First-principles data

| compound | symmetry | system | theory | electron work function [eV] |
|---|---|---|---|---|
| Co-Pt-Cu compound CoPt3Cu2 | Pmm2, no. 25 | (110) slab, 8.7 Å thick layer | DFT (PBEsol) | 5.40 |